First-principles data

Q: What does EAM (force field) give for Pd₃Al in I4/mcm (remark: doubtful)?
A: The V/N is 15.2 Å³/atom.

Task: estimate the GGA-PBEsol result for AlBiS₂ in P2/c.
Answer: V/N 21.6 Å³/atom

Task: estimate the r²SCAN result for CaLaNiCu in Amm2.
Answer: V/N 23.2 Å³/atom

Task: estimate the N12 result for LaSb₂ in P4/nmm.
Answer: V/N 28.8 Å³/atom

Q: What does r²SCAN give for Pd₆In₃Sn₅ in Cm?
A: The V/N is 21.1 Å³/atom.

Q: What does r²SCAN give for Sc₂RhZn in P4/mmm?
A: The V/N is 17.6 Å³/atom.

Task: estimate the r²SCAN result for CuHg₂InSe₄ in Cm.
Answer: V/N 26.9 Å³/atom

Task: estimate the SevenNet-0 (machine-learned potential) result for Nb₂CN in Imm2.
Answer: V/N 11.5 Å³/atom

Q: What does r²SCAN give for ZrNbN in P4/nmm?
A: The V/N is 14.5 Å³/atom.

Q: What does GGA-PBEsol give for HoFe₃BC in P6₃/mmc?
A: The V/N is 10.2 Å³/atom.

Q: What does GGA-PBEsol give for quaternary Heusler MnFeCoSi?
A: The V/N is 10.6 Å³/atom.

Q: What does MACE-MPA-0+D3(BJ) (machine-learned potential) give for AlGa₄NP₄ in P1?
A: The V/N is 18.0 Å³/atom.

Q: What does GGA-PBEsol give for SrB₂C₂ in I4/mcm?
A: The V/N is 11.6 Å³/atom.

Q: What does PET-OMAD-S (machine-learned potential) give for Ba2SnBi2 in P4/mbm?
A: The V/N is 36.7 Å³/atom.

Task: estimate the GGA-PBEsol result for SrMg₃C₈ in Cm.
Answer: V/N 13.5 Å³/atom

Q: What does r²SCAN give for Zr₃Pd₄P₂As₂ in I4̄2m?
A: The V/N is 19.7 Å³/atom.

Task: estimate the r²SCAN result for Ga₅NP₄ in Imm2.
Answer: V/N 18.2 Å³/atom

Q: What does r²SCAN give for Ba₂ScBiO₆ in R3̄ (remark: doubtful)?
A: The V/N is 14.8 Å³/atom.

Q: What does GGA-PBEsol give for Sr₂Te₅Se in Cmm2?
A: The V/N is 30.6 Å³/atom.

Q: What does PET-MAD-S 1.6 (machine-learned potential) give for Cu₂CdSiTe₄ in Aem2?
A: The V/N is 28.3 Å³/atom.

Q: What does r²SCAN give for Ca₃PbGe₂O₈ in C2?
A: The V/N is 14.5 Å³/atom.

Task: estimate the PET-MAD-S 1.6 (machine-learned potential) result for Cd5S4Te in I-4m2.
Answer: V/N 27.1 Å³/atom

Q: What does HISS give for Ag₃Hg₂In₃Te₄Se₄ in P2?
A: The V/N is 30.9 Å³/atom.

Task: estimate the GGA-PBEsol result for Ba6SeS4 in C2/m.
Answer: V/N 35.4 Å³/atom